Simulation summary

Zr3C2 (P63/mmc) by optB88-vdW -> density of states N(E) averaged over approximately E_F ± 0.2 eV 0.247 states/eV per atom
CoCu3 (R-3m, No. 166), -1.5% biaxial strain in the (11-20) plane by WC -> magnetic moment 0.4 μ_B/atom